Relaxed structures from a DFT study of the gas-phase ligand exchange SiH(CH3)2(N(CH3)2) + BH3 → SiH2(CH3)(N(CH3)2) + BH2CH3

They can include metastable forms and fragments. Learned potentials proposed many of the starting structures.

The reactants' complex (1 B, 4 C, 16 H, 1 N and 1 Si atoms, singlet), relaxed in ωB97X-D3(BJ):
23
pbc="F F F"
C -0.833 -0.603 1.674
H -0.684 0.233 2.378
H -1.845 -0.563 1.254
H -0.719 -1.557 2.207
N 0.155 -0.553 0.573
C 1.507 -0.797 1.12
H 2.249 -0.704 0.317
H 1.549 -1.824 1.51
H 1.74 -0.081 1.924
Si 0.086 1.064 -0.253
H 0.716 1.976 0.748
C 1.077 1.052 -1.82
H 0.577 0.445 -2.587
H 2.091 0.652 -1.674
H 1.169 2.087 -2.188
C -1.674 1.587 -0.535
H -2.229 1.73 0.404
H -2.209 0.856 -1.158
H -1.666 2.553 -1.067
B -0.206 -1.707 -0.536
H 0.741 -1.768 -1.297
H -0.364 -2.736 0.098
H -1.229 -1.34 -1.092
